NaBa4Sb3O12 (Im-3m)
functional: DFT (r2SCAN)
K/G: 1.52
longitudinal elastic wave velocity (vl): 5.85 km/s
speed of sound (transverse waves): 3.47 km/s
Debye sound velocity vD: 3.84 km/s
Debye temperature θD: 471 K
κph,min: 1.2 W/mK

Rb2PdBr2Cl2 (Pmm2)
functional: r2SCAN+rVV10 shifted to the HSE06 gap
RI at 589 nm (along a): 1.63
refractive index along the b axis at 589 nm: 1.89
refractive index at 589 nm for light polarized along c: 1.88

BaSrMgAsP (Cmc21)
functional: hybrid DFT (HSE06)
theoretical band gap Eg: 1.62 eV

Cs2RuO2F4 (C2/m)
functional: r2SCAN shifted to the HSE06 gap
long-wavelength refractive index: 1.80
electronic part of the relative permittivity (εel): 3.25
refractive index at 589 nm: 1.86
long-wavelength birefringence: 0.525
Δn(589 nm): 0.608
reciprocal dispersive power: 19

MnV2Te4 (C2/m)
functional: DFT (r2SCAN)
elastic constant C46: 1.2 GPa

Sr2UVS6 (P-1)
functional: DFT (r2SCAN)
valence band effective density of states Nv at room temperature: 3.5e+19 cm^-3
energy separation to the next valence band of the same spin: 0.22 eV
magnitude of the VBM offset between spin channels: 0.61 eV

Zn6Ga5 (C2/m)
functional: DFT (r2SCAN)
hyperbolic window width: 0.00 eV
average interband ε₂ between 800 and 2500 nm: 103

CaPtZnSi2 (I-4m2)
functional: DFT (r2SCAN)
number of electrons in occupied 5d states per Pt atom: 9.1
occupied Pt 5d band center relative to the Fermi level: -4.00 eV
number of electrons in occupied 3d states per Zn atom: 9.9
occupied Zn 3d band center relative to the Fermi level: -7.85 eV
number of electrons in occupied 3p states per Si atom: 3.5
occupied Si 3p band center relative to the Fermi level: -3.61 eV

AgPd2Se3 (P-3m1)
functional: DFT (r2SCAN)
bulk modulus: 62 GPa

Rb2PaO4 (I4/mmm)
functional: DFT (r2SCAN)
imaginary part of the interband dielectric function at 3 eV: 1.9
imaginary part of the interband dielectric function at 5 eV: 1.7

CaRu2Ga2B (P4/mmm)
functional: DFT (r2SCAN)
bare intraband plasma frequency ħω_p: 4.10 eV
smallest principal value of unscreened ħω_p: 3.89 eV
lowest-energy plasmon: 15.02 eV
solar-weighted absorptance of an optically thick sample: 52 %
visible light transmittance of a 10 nm film: 34 %
hyperbolic window width: 0.00 eV

Ba3UVS6 (R-3c)
functional: r2SCAN+rVV10
energy separation to the next valence band of the same spin: 0.00 eV

MgNi2O4 (Cm)
functional: r2SCAN+U
average Bader charge of Mg: 1.75 e
average Bader charge of Ni: 1.46 e
average Bader charge of O: -1.17 e

Y6AlSb2 (P-62m)
functional: r2SCAN+rVV10
shear modulus G: 36.2 GPa
elastic modulus (E): 91.3 GPa
Poisson ratio: 0.26
calculated density: 5.27 g/cm3
bulk modulus (K): 62.7 GPa
universal anisotropy index A^U: 0.17

BaHgOsO6 (C2)
functional: DFT (r2SCAN)
V/N: 17.4 Å3/atom

Mg4NiO4(OH)2 (P-3m1)
functional: r2SCAN+U+rVV10
H quadrupolar coupling constant CQ (absolute value): 0.319 MHz
highest H NQR frequency: 0.239 MHz